Calculated properties

Within ωB97M-V without VV10//ωB97X-D3(BJ), gaseous WCl (name: tungsten monochloride) is found to have a μ_tot of 3.25 D.